Q: What does ωB97X-D3(BJ) give for gaseous LaH(vinyl)2⁻ (doublet, anion of: hydridodivinyllanthanum)?
A: The energy of zero-point vibrations is 2.304 eV.

Q: What does ωB97X-D3(BJ) give for gaseous YBr3⁻ (doublet, anion of: yttrium tribromide)?
A: The energy of zero-point vibrations is 0.050 eV.

Task: estimate the ωB97X-D3(BJ) result for gaseous Sb(NH2)3⁺ (doublet, cation of: triamidoantimony).
Answer: energy of zero-point vibrations 2.101 eV

Task: estimate the ωB97X-D3(BJ) result for gaseous TiCl3Br⁺ (doublet, cation of: bromotrichlorotitanium).
Answer: energy of zero-point vibrations 0.144 eV, lowest vibrational frequency in the harmonic approximation 71 cm⁻¹ and max. harmonic vib. freq. 590 cm⁻¹

Q: What does ωB97X-D3(BJ) give for gaseous SnBr⁻ (triplet, anion of: tin monobromide)?
A: The energy of zero-point vibrations is 0.012 eV and the harmonic wavenumber (ω_e) is 188 cm⁻¹.

Q: What does ωB97X-D3(BJ) give for gaseous MoCl4(NEtMe)⁻ (triplet, anion of: tetrachloro(ethylmethylamido)molybdenum)?
A: The energy of zero-point vibrations is 3.163 eV.

Task: estimate the ωB97X-D3(BJ) result for gaseous Ga(OEt)2⁺ (singlet, cation of: diethoxogallium).
Answer: energy of zero-point vibrations 3.841 eV

Task: estimate the ωB97X-D3(BJ) result for gaseous TaF5(NHMe2)⁻ (doublet, anion of: (dimethylamine)pentafluorotantalum).
Answer: energy of zero-point vibrations 2.861 eV